Relaxed structures from a DFT study of GaMe3 adsorbed on AlN(10-10), with one F on each top Al and one H on each top N

They can include metastable forms and reference structures, such as a clean host or a free molecule. Learned potentials proposed many of the starting structures, and made any amorphous part.

A slab (Al48C3F12GaH21N48), relaxed in r2SCAN+rVV10 with the first 60 atoms held:
133
Lattice="10.556 0 0 -4.6852 8.7729 0 0 0 33" pbc="T T F"
F 1.662 0.183 5
F 4.399 1.645 5
F 7.137 3.107 5
F -0.681 4.57 5
F 2.057 6.031 5
F 4.794 7.494 5
H 8.136 1.237 5.637
H 0.318 2.699 5.636
H 3.056 4.161 5.636
H 5.794 5.623 5.637
H -2.025 7.085 5.637
H 0.713 8.548 5.637
Al 1.38 0.71 6.552
N 8.307 0.917 6.597
Al 4.118 2.172 6.552
N 0.489 2.379 6.597
Al 6.856 3.635 6.552
N 3.227 3.841 6.597
Al -0.963 5.097 6.552
N 5.964 5.304 6.597
Al 1.775 6.559 6.552
N -1.854 6.766 6.597
Al 4.513 8.021 6.552
N 0.884 8.228 6.597
Al 6.636 0.751 7.45
Al -1.182 2.213 7.45
Al 1.556 3.675 7.45
Al 4.294 5.137 7.45
Al -3.524 6.599 7.45
Al -0.787 8.061 7.45
N 3.015 0.944 7.467
N 5.753 2.406 7.467
N -2.066 3.868 7.467
N 0.672 5.33 7.467
N 3.41 6.792 7.467
N -4.408 8.254 7.467
N 6.924 0.213 9.236
N -0.894 1.675 9.236
N 1.843 3.137 9.236
N 4.581 4.599 9.236
N -3.237 6.062 9.236
N -0.499 7.524 9.236
Al 0 0 9.25
Al 2.738 1.462 9.25
Al 5.476 2.924 9.25
Al -2.342 4.386 9.25
Al 0.395 5.848 9.25
Al 3.133 7.311 9.25
Al 5.278 0.001 10.14
Al 8.015 1.463 10.14
Al 0.197 2.925 10.14
Al 2.935 4.387 10.14
Al 5.673 5.849 10.14
Al -2.146 7.311 10.14
N 1.646 0.213 10.15
N 4.383 1.675 10.15
N 7.121 3.137 10.151
N -0.697 4.6 10.151
N 2.041 6.062 10.15
N 4.779 7.524 10.15
Al 1.369 0.731 11.939
N 8.293 0.944 11.928
Al 4.107 2.193 11.94
N 0.474 2.406 11.929
Al 6.844 3.657 11.94
N 3.212 3.868 11.928
Al -0.974 5.118 11.942
N 5.951 5.331 11.93
Al 1.763 6.581 11.94
N -1.868 6.792 11.931
Al 4.502 8.042 11.94
N 0.868 8.255 11.93
Al 6.647 0.733 12.826
N 3.015 0.941 12.842
Al -1.172 2.194 12.827
N 5.753 2.407 12.842
Al 1.566 3.657 12.827
N -2.067 3.869 12.846
Al 4.303 5.118 12.826
N 0.672 5.332 12.846
Al -3.512 6.578 12.831
N 3.408 6.793 12.842
Al -0.776 8.039 12.831
N -4.406 8.253 12.842
Al -0.011 0.022 14.624
N 6.92 0.212 14.607
Al 2.725 1.484 14.625
N 9.661 1.674 14.607
Al 5.466 2.948 14.628
N 1.844 3.137 14.608
Al 8.203 4.399 14.636
N 4.583 4.601 14.607
Al 0.39 5.863 14.635
N -3.234 6.058 14.62
Al 3.118 7.331 14.628
N -0.499 7.519 14.62
N 1.662 0.182 15.482
Al 8.027 1.436 15.526
N 4.393 1.655 15.466
Al 0.211 2.899 15.519
N 7.134 3.106 15.486
Al 2.95 4.363 15.526
N -0.679 4.566 15.478
Al 5.674 5.838 15.516
N 2.059 6.034 15.486
Al -2.135 7.29 15.522
N 4.789 7.505 15.466
Al 0.6 8.766 15.516
H 1.485 0.512 16.439
H 4.227 1.968 16.43
H 4.621 7.817 16.43
H 6.995 3.407 16.46
H -0.824 4.837 16.458
H 1.886 6.317 16.46
F 8.319 0.871 17.063
F 0.504 2.349 17.062
F 3.256 3.806 17.063
F 5.911 5.38 17.093
F -1.861 6.776 17.101
F 0.848 8.314 17.093
H 8.757 3.333 18.003
H 0.965 4.816 18.005
H 7.248 4.176 18.501
H 1.095 6.538 18.505
C 8.292 3.983 18.749
C 0.679 5.561 18.752
Ga -1.261 5.644 19.105
H 8.297 3.396 19.674
H 1.164 5.232 19.677
H -3.095 7.181 20.005
H -1.532 8.022 20.006
C -2.027 7.069 20.199
H -1.908 6.846 21.262

A slab (Al48C3F12GaH21N48), relaxed in r2SCAN+rVV10 with the first 60 atoms held:
133
Lattice="10.556 0 0 -4.6852 8.7729 0 0 0 33" pbc="T T F"
F 1.662 0.183 5
F 4.399 1.645 5
F 7.137 3.107 5
F -0.681 4.57 5
F 2.057 6.031 5
F 4.794 7.494 5
H 8.136 1.237 5.637
H 0.318 2.699 5.636
H 3.056 4.161 5.636
H 5.794 5.623 5.637
H -2.025 7.085 5.637
H 0.713 8.548 5.637
Al 1.38 0.71 6.552
N 8.307 0.917 6.597
Al 4.118 2.172 6.552
N 0.489 2.379 6.597
Al 6.856 3.635 6.552
N 3.227 3.841 6.597
Al -0.963 5.097 6.552
N 5.964 5.304 6.597
Al 1.775 6.559 6.552
N -1.854 6.766 6.597
Al 4.513 8.021 6.552
N 0.884 8.228 6.597
Al 6.636 0.751 7.45
Al -1.182 2.213 7.45
Al 1.556 3.675 7.45
Al 4.294 5.137 7.45
Al -3.524 6.599 7.45
Al -0.787 8.061 7.45
N 3.015 0.944 7.467
N 5.753 2.406 7.467
N -2.066 3.868 7.467
N 0.672 5.33 7.467
N 3.41 6.792 7.467
N -4.408 8.254 7.467
N 6.924 0.213 9.236
N -0.894 1.675 9.236
N 1.843 3.137 9.236
N 4.581 4.599 9.236
N -3.237 6.062 9.236
N -0.499 7.524 9.236
Al 0 0 9.25
Al 2.738 1.462 9.25
Al 5.476 2.924 9.25
Al -2.342 4.386 9.25
Al 0.395 5.848 9.25
Al 3.133 7.311 9.25
Al 5.278 0.001 10.14
Al 8.015 1.463 10.14
Al 0.197 2.925 10.14
Al 2.935 4.387 10.14
Al 5.673 5.849 10.14
Al -2.146 7.311 10.14
N 1.646 0.213 10.15
N 4.383 1.675 10.15
N 7.121 3.137 10.151
N -0.697 4.6 10.151
N 2.041 6.062 10.15
N 4.779 7.524 10.15
Al 1.368 0.731 11.94
N 8.292 0.944 11.928
Al 4.106 2.194 11.939
N 0.475 2.406 11.929
Al 6.845 3.656 11.941
N 3.212 3.869 11.93
Al -0.974 5.119 11.941
N 5.95 5.329 11.929
Al 1.764 6.58 11.942
N -1.868 6.793 11.928
Al 4.502 8.043 11.94
N 0.87 8.255 11.93
Al 6.648 0.731 12.829
N 3.016 0.944 12.843
Al -1.171 2.193 12.827
N 5.751 2.405 12.843
Al 1.566 3.656 12.828
N -2.064 3.868 12.843
Al 4.304 5.119 12.828
N 0.671 5.33 12.845
Al -3.514 6.58 12.827
N 3.41 6.793 12.845
Al -0.776 8.041 12.829
N 6.147 8.254 12.843
Al 10.544 0.017 14.63
N 6.925 0.213 14.613
Al 2.726 1.481 14.626
N -0.894 1.672 14.606
Al 5.466 2.945 14.626
N 1.847 3.139 14.614
Al -2.35 4.406 14.631
N 4.578 4.597 14.614
Al 0.38 5.866 14.633
N -3.235 6.06 14.606
Al 3.127 7.333 14.633
N -0.5 7.522 14.613
N 1.661 0.186 15.471
Al 8.027 1.446 15.523
N 4.395 1.654 15.482
Al 0.208 2.897 15.524
N 7.135 3.11 15.471
Al 2.938 4.382 15.505
N -0.681 4.565 15.488
Al 5.69 5.824 15.524
N 2.051 6.043 15.475
Al -2.138 7.292 15.523
N 4.798 7.492 15.488
Al 0.603 8.754 15.523
H 1.486 0.503 16.432
H 6.969 3.431 16.432
H 1.894 6.336 16.448
H 4.24 1.943 16.453
H -0.827 4.877 16.458
H 4.62 7.786 16.458
F 0.529 2.307 17.049
F 6.002 5.23 17.049
F 8.311 0.963 17.085
F 3.184 3.922 17.108
F -1.894 6.788 17.085
F 0.863 8.267 17.089
H 0.339 5.91 18.033
H 3.114 7.394 18.03
H 0.24 4.159 18.439
H 4.626 6.506 18.437
C 0.639 5.129 18.737
C 3.597 6.713 18.735
Ga 2.58 5.058 19.087
H 0.146 5.393 19.679
H 3.65 7.27 19.676
H 2.847 2.68 19.996
H 4.413 3.516 19.987
C 3.346 3.633 20.183
H 3.231 3.858 21.246
